First-principles data

Q: What does LDA give for orthorhombic B₆P₄SbAs in C222 (remark: doubtful: it includes the strain energy of another functional's geometry)?
A: The formation energy is -0.17 eV/atom.

Q: What does PET-OMat-S+D3(BJ) (machine-learned potential) give for an ultrathin sheet of rhombohedral dibismuth tritelluride in R3̄m (layer count 1)?
A: The formation energy is -0.14 eV/atom.

Task: estimate the PBE result for tetragonal ordered Hf₀.₅Zr₀.₅Si₀.₅Ge₀.₅O₄ in I4̄.
Answer: formation energy -2.77 eV/atom

Q: What does r2SCAN give for trigonal ScCu₂InO₄ in P3̄m1?
A: The formation energy is -1.98 eV/atom.

Q: What does r²SCAN+rVV10 give for monoclinic HgP₄ in P2₁/c?
A: The formation energy is 0.02 eV/atom.

Task: estimate the PBE+D3(BJ) result for monoclinic caustic soda (remark: doubtful: it includes the strain energy of another functional's geometry).
Answer: formation energy -1.39 eV/atom
Measurements on NaOH (rhombic, Cmcm) find a formation enthalpy of -425 kJ/mol (298 K).

Task: estimate the rVV10 result for hexagonal tantalum(IV) selenide in P6₃/mmc (remark: doubtful: it includes the strain energy of another functional's geometry).
Answer: formation energy -0.69 eV/atom

Q: What does PBEsol give for rhombohedral Au₆CdZrS₆ in R3?
A: The formation energy is -0.29 eV/atom.

Q: What does r2SCAN give for rhombohedral ordered Ga₀.₅Al₀.₅Sb₀.₅As₀.₅ in R3m?
A: The formation energy is -0.37 eV/atom.

Task: estimate the LDA result for an ultrathin sheet of rhombohedral Ga₃P₃H₂ in R3m (layer count 1) (remark: doubtful: it includes the strain energy of another functional's geometry).
Answer: formation energy -0.22 eV/atom

Task: estimate the PET-MAD-S 1.6+D3(BJ) (machine-learned potential) result for monoclinic ordered Mg₀.₅Cd₀.₅I₂ in P2₁/m.
Answer: formation energy -1.17 eV/atom

Task: estimate the optB88-vdW result for Li3Sb in Fm-3m (remark: doubtful: it includes the strain energy of another functional's geometry).
Answer: formation energy -0.69 eV/atom

Q: What does PBEsol+D3(BJ) give for a sheet of InSbSe3 in R3m (1 layer)?
A: The formation energy is -0.27 eV/atom.

Q: What does PET-MAD-S 1.6 (machine-learned potential) give for hexagonal Ta₂NbV₃N₆ in P6̄?
A: The formation energy is -1.25 eV/atom.

Task: estimate the PBE result for HfZr2TaO8 in I-42m (remark: doubtful: it includes the strain energy of another functional's geometry).
Answer: formation energy -3.17 eV/atom

Q: What does PET-OMat-S (machine-learned potential) give for FeTeSe in Pmn21?
A: The formation energy is -0.25 eV/atom.